First-principles data

* tetragonal IrPt2Ni3Al6 (space group P4mm), neutral Ir-on-Ni antisite (IrNi) (next to 8 Al), 48-atom cell, from the pure elements: DFT (PBEsol) formation energy -0.46 eV
* rhombohedral RbCaCl3 (space group R3c), neutral vacancy on the Cl sublattice (VCl), 30-atom cell, from the pure elements: HSE06 hybrid DFT (remark: doubtful: it includes the strain energy of another functional's geometry) formation energy 4.51 eV
* monoclinic InGa2B2As5 (space group Cm), neutral vacancy on the As sublattice (VAs) (site 1 of 5), 30-atom cell, from the pure elements: r2SCAN+D4 (remark: doubtful: it includes the strain energy of another functional's geometry) formation energy 0.63 eV
* In8P7Sb (space group R3m), neutral Sb-on-P antisite (site 2 of 7), 48-atom cell, from the pure elements: PBEsol+D3 (remark: doubtful: it includes the strain energy of another functional's geometry) formation energy 0.36 eV
* Sr4CaTe5 (space group I4/mmm), neutral Te interstitial, 30-atom cell, from the pure elements: r2SCAN+D3(BJ)-ATM (remark: doubtful: it includes the strain energy of another functional's geometry) formation energy 1.85 eV
* tetragonal Nb2Ga3Al3 (space group P-4m2), neutral Ga-on-Nb antisite (GaNb), 32-atom cell, from the pure elements: rSCAN (remark: doubtful: it includes the strain energy of another functional's geometry) formation energy 3.57 eV
* monoclinic TiMnO4 (space group P2_1/c), neutral vacancy on the O sublattice (VO) (next to 1 Mn and 2 Ti), 36-atom cell, from the pure elements: DFT (PBEsol) formation energy 3.55 eV
* hexagonal Sc10Ge3Te3 (space group P-62m), neutral Ge-on-Te antisite (GeTe), 32-atom cell, from the pure elements: r2SCAN meta-GGA formation energy -0.03 eV
* tetragonal MgCd2ZnSe4 (space group P-42m), neutral vacancy on the Se sublattice (VSe), 32-atom cell, from the pure elements: PET-OMat-S+D3(BJ) (machine-learned potential) formation energy 2.79 eV
* trigonal W2CrSe4Te2 (space group P3m1), neutral Te-on-W antisite (TeW) (site 2 of 2), 36-atom cell, from the pure elements: r2SCAN+rVV10 (remark: doubtful) formation energy 4.34 eV
* triclinic Ga2Al2NP3 (space group P1), neutral vacancy on the Al sublattice (VAl) (next to 2 N), 32-atom cell, from the pure elements: r2SCAN meta-GGA formation energy 4.44 eV
* MgPt2Pd8 (space group P-1), neutral Pd vacancy (site 4 of 4), 33-atom cell, from the pure elements: r2SCAN meta-GGA formation energy 1.36 eV
* cubic WCr2 (space group Fd-3m), neutral vacancy on the W sublattice (VW), 24-atom cell, Cr-rich: HSE06 hybrid DFT (remark: doubtful: it includes the strain energy of another functional's geometry) formation energy 5.96 eV
* Ga3Al2BAs6 (space group P3m1), neutral Ga-on-As antisite (site 5 of 6), 48-atom cell, from the pure elements: HSE06 hybrid DFT (remark: doubtful: it includes the strain energy of another functional's geometry) formation energy 2.41 eV
* hexagonal Ta3NbCo12 (space group P-6m2), neutral Co-on-Ta antisite (CoTa) (site 2 of 2), 48-atom cell, from the pure elements: DFT (PBEsol) formation energy 2.29 eV
* orthorhombic Ta2Pd (space group Fmmm), neutral vacancy on the Ta sublattice (VTa), 27-atom cell, Ta-rich: r2SCAN+rVV10+SOC (remark: doubtful: it includes the strain energy of another functional's geometry) formation energy 3.02 eV
* trigonal SrGeV2O8 (space group P-3), neutral vacancy on the O sublattice (v_O) (1-fold site), 36-atom cell, from the pure elements: r2SCAN meta-GGA formation energy 4.32 eV
* orthorhombic CrAl (space group Pnma), neutral vacancy on the Cr sublattice (VCr) (next to 8 Al and 6 Cr), 32-atom cell, Al-rich: mBEEF (remark: doubtful: it includes the strain energy of another functional's geometry) formation energy 0.14 eV
* NbGeTe4, neutral vacancy on the Ge sublattice (VGe) in a sheet, 36-atom cell, from the pure elements: HSE06 hybrid DFT (remark: doubtful: it includes the strain energy of another functional's geometry) formation energy 0.34 eV
* tetragonal FeGe2 (space group P4_2/mnm), neutral C interstitial (C_i), 24-atom cell, Ge-rich: DFT (PBEsol) formation energy 2.86 eV
* tetragonal TiCuAl6 (space group P4/mmm), neutral vacancy on the Al sublattice (VAl) (next to 8 Al and 4 Cu), 32-atom cell, from the pure elements: r2SCAN meta-GGA formation energy 0.49 eV
* trigonal Hf3TiSe8 (space group P-3m1), neutral vacancy on the Hf sublattice (VHf) (site 2 of 2), 36-atom cell, from the pure elements: HSE06+D3(BJ) (remark: doubtful: it includes the strain energy of another functional's geometry) formation energy 9.22 eV
* tetragonal Zr2CrIr2CuAl2 (space group P-4m2), neutral Cu-on-Ir antisite (CuIr) (site 1 of 2), 32-atom cell, from the pure elements: DFT (PBEsol) formation energy 1.92 eV
* trigonal ZnC (space group P-3m1), neutral vacancy on the C sublattice (VC), 36-atom cell, C-rich: DFT-LDA (remark: doubtful: it includes the strain energy of another functional's geometry) formation energy 6.61 eV
* Hf5TaC2 (space group P3m1), neutral C vacancy (next to 6 Hf), 32-atom cell, from the pure elements: SevenNet-l3i5 (machine-learned potential) formation energy 1.99 eV
* rhombohedral Y8Sb3PTe4 (space group R-3m), neutral vacancy on the Sb sublattice (VSb), 32-atom cell, from the pure elements: DFT-LDA (remark: doubtful: it includes the strain energy of another functional's geometry) formation energy 3.98 eV
* orthorhombic WMoSe2Te2 (space group Pmm2), neutral Se-on-Te antisite (SeTe) (next to 3 W), 24-atom cell, from the pure elements: SOGGA (remark: doubtful: it includes the strain energy of another functional's geometry) formation energy -0.61 eV
* trigonal Hf2Zr2SnSe10 (space group P-3m1), neutral vacancy on the Se sublattice (VSe) (site 3 of 5), 45-atom cell, from the pure elements: rev-vdW-DF2 formation energy 3.10 eV
* tetragonal LaRhPF (space group P4/nmm), neutral P-on-Rh antisite (PRh), 32-atom cell, from the pure elements: HSE06 hybrid DFT (remark: doubtful: it includes the strain energy of another functional's geometry) formation energy 3.12 eV
* Pd4AuIn3 (space group P4/mmm), neutral Au-on-Pd antisite, 32-atom cell, from the pure elements: r2SCAN meta-GGA formation energy 0.80 eV
* Mg3Au12In (space group P4/mmm), neutral Au interstitial, 32-atom cell, from the pure elements: DFT (PBEsol) formation energy 2.81 eV
* trigonal MgZnMo2N4 (space group P-3m1), neutral vacancy on the N sublattice (VN) (next to 3 Mg and 3 Mo), 32-atom cell, from the pure elements: BEEF-vdW formation energy 3.25 eV